| compound | symmetry | functional | formation energy [eV/atom] |
|---|---|---|---|
| orthorhombic ordered Ta0.5Nb0.5As0.5P0.5 | Pmm2, No. 25 | vdW-DF3-opt1 | -0.8 |
| monoclinic AuS2Y | P2/m, No. 10 | SevenNet-l3i5 (machine-learned potential) | -1.2 |